DFT results

Task: estimate the GGA-PBEsol result for Co$_3$NiGe$_8$ [C2].
Answer: volume 14 Å³/atom

Q: What does HSE give for the (0001) Pd$_3$NiSb$_8$ surface [R$\bar{3}$] (11.1 Å thick)?
A: The density of states within about 0.2 eV of the Fermi level is 0.332 states/eV per atom.

Task: estimate the HSE result for the (110) VGeO$_4$ surface [I4$_1$md] (4.4 Å thick).
Answer: calculated band gap 2.5 eV

Task: estimate the PET-OMat-S (machine-learned potential) result for the (001) surface of YbVO3 [Pnma] (10.3 Å film).
Answer: surface energy 1.5 J/m2

Task: estimate the BEEF-vdW result for the neutral Fe vacancy (site 1 of 5) in Fe$_{14}$AlSi [P4/mmm] (32-atom cell, chemical potentials of the pure elements) (remark: doubtful: it includes the strain energy of another functional's geometry).
Answer: defect formation energy 2.1 eV

Q: What does HISS give for the (100) Ta$_4$FeCo surface [I422] (9.0 Å thick) (remark: doubtful: it includes the strain energy of another functional's geometry)?
A: The surface energy is 3.2 J/m2.

Q: What does HISS give for the (11$\bar{2}$0) C40 TiSi$_2$ surface [P6$_2$22] (3.9 Å thick)?
A: The calculated band gap is 0.0 eV.
When bulk TiSi2 (ε) is measured, the band gap is 0 eV (metallic, no gap).

Task: estimate the GGA-PBEsol result for Ti$_6$MoW$_3$Rh$_2$ [I4mm].
Answer: calculated band gap 0.0 eV

Task: estimate the r²SCAN result for Mn substituting for Ir in IrB [Cmcm] (sublattice concentration 1/16).
Answer: substitution energy 1.2 eV

Task: estimate the HSE06+D3 result for a two-dimensional crystal of Zr$_2$SSe$_3$ [Pmn2$_1$] (thickness 1 layer).
Answer: ionization energy 6.3 eV

Task: estimate the OFR2 result for Mg$_2$Rh$_2$Si [P4/mbm] (remark: doubtful: it includes the strain energy of another functional's geometry).
Answer: energy of formation -0.6 eV/atom

Q: What does HSE give for BaInSnH [P3m1]?
A: The lattice constant a is 4.767 Å, the lattice constant c is 5.434 Å, the density is 5.774 g/cm³, the mean distance to the nearest neighbour is 2.373 Å and the mean distance from Ba to its 3 nearest neighbours is 2.786 Å.

Q: What does r²SCAN give for Ti8Nb [I4/mmm]?
A: The energy of formation is 0.1 eV/atom.

Q: What does GGA-PBEsol give for FeCu$_4$Se$_2$S$_2$ [Fmm2]?
A: The density of states within about 0.4 eV of the Fermi level is 0.421 states/eV per atom, the spin polarisation near the Fermi level is 29.35 %, the largest spin moment on one atom is 2.929 μB and the energy of mixing from FeCu4S4 and FeCu4Se4 in the I-42m structure is 3.291 meV/atom.

Q: What does GGA-PBEsol give for a (110)-oriented film of RhCo (~9 Å slab cut parallel to {100} of the cubic parent structure, with Nb occupying the outermost Co sites)?
A: The net moment is 0.5 μB/atom.

Q: What does GGA-PBEsol give for neutral antisite Mo on the W sublattice in WMo$_2$C$_3$ [P$\bar{6}$2m] (36-atom supercell)?
A: The density of states within about 0.4 eV of the Fermi level is 0.214 states/eV per atom.

Task: estimate the HSE result for In$_2$AlGa$_5$B$_2$P$_{10}$ [Cm] (remark: doubtful: it includes the strain energy of another functional's geometry).
Answer: energy of mixing from InGa3BP5 and InAl3BP5 in the R3m structure 0.605 meV/atom

Task: estimate the GGA-PBEsol result for a (0001)-oriented film of Ta$_5$Mo$_2$ (slab thickness ca. 13 Å, Miller indices {111} referred to the underlying cubic lattice).
Answer: density of states within about 0.2 eV of the Fermi level 1.144 states/eV per atom

Q: What does MS1 give for a neutral Pd vacancy (next to 2 Nb, 8 Pd and 2 Sn) in NbPd6Sn [P4/mmm] (32-atom cell, from the pure elements) (remark: doubtful: it includes the strain energy of another functional's geometry)?
A: The defect formation energy is 1.9 eV.

Task: estimate the r²SCAN result for the neutral Mn vacancy (site 1 of 2) in Mn$_2$CrGeS$_6$ [R3] (30-atom supercell).
Answer: mean outward shift of the defect site's first shell of neighbours 0.060 Å and largest shift of a host atom 0.434 Å

Q: What does r2SCAN+D4 give for a neutral Te interstitial in Zn$_4$STe$_3$ [Amm2] (32-atom cell, chemical potentials of the pure elements) (remark: doubtful: it includes the strain energy of another functional's geometry)?
A: The defect formation energy is 1.6 eV.

Task: estimate the r²SCAN result for Pt substituting for Ti in TiN (sublattice concentration 1/27).
Answer: substitution energy 8.1 eV

Q: What does MACE-MPA-0 (machine-learned potential) give for W$_4$MnCr$_7$Ge$_2$Si$_2$ [Fmm2]?
A: The shear modulus (Hill average) is 81.28 GPa, the Young's modulus (Hill average) is 210.0 GPa, the highest zone-centre vibration of the computed cell is 269.3 cm⁻¹, the energy of mixing from W2Mn4GeSi and W2Cr4GeSi in the P4/mmm structure is -2.095 meV/atom, the Poisson's ratio (Hill average) is 0.292 and the longitudinal speed of sound in a polycrystal is 5.080 km/s.

Task: estimate the PBEsol+DMFT result for LiNbIrAl [F-43m].
Answer: largest lasting moment of a d shell in the paramagnet 0.000 μB and largest instantaneous moment of a d shell 1.722 μB